First-principles data

| Crystal | Space group | Theory | Remark | Result |
|---|---|---|---|---|
| LaCuO3 | R-3c | r²SCAN+U | - | maximum local magnetic moment 0.79 μB; spontaneous magnetization 0.00 T; energy change from FM to the most stable non-FM ordering -184 meV per magnetic atom |
| Ti₂Te₃ | #194 | rev-vdW-DF2 | - | maximum local magnetic moment 0.52 μB; spontaneous magnetization 0.00 T; Fermi-level spin polarization magnitude 0.00 %; energy change from FM to the most stable non-FM ordering -7 meV per magnetic atom |
| K4ZnMnV4O14 | P42/m | r²SCAN+U | the magnetic order is undecided | maximum local magnetic moment 4.02 μB; spontaneous magnetization 0.00 T; energy change from FM to the most stable non-FM ordering 0.0 meV per magnetic atom |
| Mn3Fe2N3 | I4/mmm | DFT (r2SCAN) | - | maximum local magnetic moment 3.32 μB; spontaneous magnetization 0.00 T; Fermi-level spin polarization magnitude 0.00 %; energy change from FM to the most stable non-FM ordering -133 meV per magnetic atom |
| UCoC₂ | #129 | DFT (r2SCAN) | - | maximum local magnetic moment 1.01 μB; spontaneous magnetization 0.00 T; Fermi-level spin polarization magnitude 0.00 %; energy change from FM to the most stable non-FM ordering -39 meV per magnetic atom |
| Ag₂Ni₃Mn₃FePt(AsO₄)₂(PO₄)₄ | #1 | r²SCAN+U | - | maximum local magnetic moment 4.27 μB; spontaneous magnetization 0.00 T; energy change from FM to the most stable non-FM ordering -7 meV per magnetic atom |
| GdY₃O₆ | #206 | DFT (r2SCAN) | the magnetic order is undecided | maximum local magnetic moment 6.86 μB; spontaneous magnetization 0.54 T; energy change from FM to the most stable non-FM ordering 0.0 meV per magnetic atom |
| VO₂ | #87 | r²SCAN+U | - | maximum local magnetic moment 0.88 μB; spontaneous magnetization 0.32 T; Fermi-level spin polarization magnitude 100 %; energy change from FM to the most stable non-FM ordering 10 meV per magnetic atom |
| CoO₂ | #12 | r²SCAN+U | - | maximum local magnetic moment 0.88 μB; spontaneous magnetization 0.00 T; energy change from FM to the most stable non-FM ordering -11 meV per magnetic atom |
| CoNiB₂ | #38 | DFT (r2SCAN) | - | maximum local magnetic moment 0.65 μB; spontaneous magnetization 0.00 T; Fermi-level spin polarization magnitude 0.00 %; energy change from FM to the most stable non-FM ordering -22 meV per magnetic atom |
| Rb₆Cr₇Te₁₀ | #38 | DFT (r2SCAN) | - | maximum local magnetic moment 3.65 μB; spontaneous magnetization 0.00 T; energy change from FM to the most stable non-FM ordering -54 meV per magnetic atom |
| Y7ZrW4N16 | R-3m | DFT (r2SCAN) | the magnetic order is undecided | maximum local magnetic moment 0.20 μB; spontaneous magnetization 0.03 T; Fermi-level spin polarization magnitude 71 % |